Calculations on AgInSe$_2$O$_8$ (No. 12) with LAK (remark: doubtful: it includes the strain energy of another functional's geometry) yield a formation energy of -1.02 eV per atom.
Calculations on Ca$_4$Au$_4$BiSb$_3$ (No. 215) with DFT-PBEsol yield a formation energy of -0.81 eV per atom.
Calculations on In$_2$B$_2$NSb$_3$ (No. 156) with SCAN+rVV10 yield a formation energy of 0.29 eV per atom.
With HSE06+D3(BJ), we obtain for Ge$_3$S$_5$Se (No. 8) a formation energy of -0.37 eV per atom.
With DFT-HSE06, we obtain for Ag$_3$Ga$_2$ (No. 164) a formation energy of 0.03 eV per atom.
Calculations on NbCoSi (No. 189) with DFT-r2SCAN yield a formation energy of -0.58 eV per atom.
With OFR2, we obtain for ZrV2C2 (R-3m) a formation energy of -0.65 eV per atom.
With DFT-HSE06, we obtain for In$_2$CuO$_4$ (No. 139) a formation energy of -0.76 eV per atom.
With DFT-r2SCAN, we obtain for InGaB$_3$N$_5$ (No. 8) a formation energy of -0.52 eV per atom.
Calculations on Ba$_2$SrIn$_2$As$_4$ (No. 12) with PET-MAD-S 1.6 (machine-learned potential) yield a formation energy of -1.07 eV per atom.
With DFT-PBEsol, we obtain for WFe$_2$ (No. 227) a formation energy of -0.07 eV per atom.
Calculations on TiIrRhIn (No. 119) with DFT (LDA) yield a formation energy of -0.65 eV per atom.
Calculations on Mg$_2$BeHgS$_4$ (No. 160) with DFT-r2SCAN yield a formation energy of -1.10 eV per atom.
Calculations on Pd$_3$Ge$_2$ (No. 164) with DFT-PBEsol yield a formation energy of -0.37 eV per atom.
With DFT-HSE06, we obtain for NiSb$_2$ (No. 225) a formation energy of -0.06 eV per atom. Experiment gives NiSb2 (ε, Pnnm) a formation enthalpy of -74.1 kJ/mol.
With SevenNet-l3i5 (machine-learned potential), we obtain for Cs3Ag2Br (P4/mmm) a formation energy of -0.55 eV per atom.
With SCAN, we obtain for Mg$_2$InSbO$_6$ (No. 146) (remark: doubtful: it includes the strain energy of another functional's geometry) a formation energy of -2.31 eV per atom.
With PET-MAD-S 1.6 (machine-learned potential), we obtain for CaAu$_2$Te$_2$ (No. 164) (remark: doubtful: it includes the strain energy of another functional's geometry) a formation energy of -0.70 eV per atom.
With PET-OMAD-S (machine-learned potential), we obtain for Ti2LiSb3 (P-4m2) a formation energy of -0.43 eV per atom.
With DFT-PBEsol, we obtain for AgCuMgSnTe$_4$ (No. 82) a formation energy of -0.26 eV per atom.
With DFT-r2SCAN, we obtain for CdCuVO$_4$ (No. 8) a formation energy of -1.61 eV per atom.
With PET-MAD-S 1.6 (machine-learned potential), we obtain for ZrV$_5$Ga$_2$N$_2$ (No. 38) a formation energy of -0.80 eV per atom.
With DFT-r2SCAN, we obtain for ScTiFe3Re (R3m) (remark: not the ground state; doubtful) a formation energy of -0.16 eV per atom.
Calculations on CuGaTeSe (Cc) with PBEsol+D3(BJ) yield a formation energy of -0.21 eV per atom.
With vdW-DF3-opt1, we obtain for ordered ZrSe$_{0.75}$S$_{0.25}$ (No. 107) a formation energy of -1.41 eV per atom.
With DFT (LDA), we obtain for Zr$_5$Al (No. 65) (remark: doubtful: it includes the strain energy of another functional's geometry) a formation energy of -0.16 eV per atom.
With PET-OMat-S (machine-learned potential), we obtain for ordered AuAl$_{0.5}$Ga$_{0.5}$S$_2$ (No. 82) a formation energy of -0.48 eV per atom.
Calculations on ScAuOSe (Cmme) with DFT-HSE06 yield a formation energy of -1.84 eV per atom.
Calculations on Ga$_7$PAs$_6$ (No. 119) with MACE-MPA-0 (machine-learned potential) yield a formation energy of -0.36 eV per atom.
Calculations on ordered Mg$_{0.8}$Zn$_{0.2}$Se (No. 119) with DFT-PBEsol yield a formation energy of -1.10 eV per atom.
Calculations on GaIn4As3N2 (Imm2) with DFT-HSE06 yield a formation energy of -0.10 eV per atom.
With SevenNet-l3i5 (machine-learned potential), we obtain for Ti$_2$AgPtGa$_2$ (No. 187) a formation energy of -0.54 eV per atom.